## Be1 Se1 (P6_3mc, No. 186)
HSE06 results
calculated electronic band gap: 3.90 eV
measured: Be1 Se1 (F-43m): band gap 4.2 eV

## HgIn2Te3Se (P212121)
G0W0 with spin-orbit coupling results
calculated electronic band gap: 0.88 eV

## Mg2 N3 Ta1 (Cmc2_1, No. 36)
HSE06 results
calculated electronic band gap: 4.17 eV

## Ag1 As2 K1 Se6 Zn2 (I222, No. 23)
HSE06 results
calculated electronic band gap: 2.00 eV